Calculated properties

## cubic AgIn2 (No. 225), in the CuIn2 lattice
BEEF-vdW results
density of states N(E) averaged over approximately EF ± 0.2 eV: 0.348 states/eV per atom
⟨vF⟩: 12.84 10⁵ m/s

## trigonal Mg2Y3Al (No. 164), in the Mg2Y3In lattice
LDA (VWN)+SOC results
density of states N(E) averaged over approximately EF ± 0.2 eV: 1.046 states/eV per atom